DFT results

With r²SCAN+rVV10, we obtain for the band of the O-H stretch of weakly hydrogen-bonded OH bonded to Si (the higher in wavenumber of 2 such; one mode per cell) at the reacting site after the step Hf-O-H* + AlMe3 → Hf-O-AlMe2* + CH4 (earlier: HfCl4 binds at O-H and loses Cl as HCl, then H2O replaces the grafted group's Cl with OH, releasing HCl (three times)) on (101) surface of α-cristobalite SiO2 with 4.9 Q³ silanols/nm² (1.6 nm² cell) (remark: such values missed their lab check in r2SCAN+rVV10; the product may have lower forms; rough for a hydrogen-bonded group) a Morse-estimated fundamental ν_01 of 3579 cm⁻¹. With r²SCAN+rVV10, we obtain for the band of the symmetric N-H stretch of hydrogen-bonded NH2 bonded to Hf and Si (one mode per cell) at the reacting site after the step N-H* + HfI4 → N-HfI3* + HI on (0001)-oriented β-Si3N4 with 6.0 NH2 and 6.0 NH surface species per nm² (1.5 nm² cell) (remark: such values missed their lab check in r2SCAN+rVV10; the product may have lower forms; rough for a hydrogen-bonded group) a Morse-estimated fundamental ν_01 of 3229 cm⁻¹.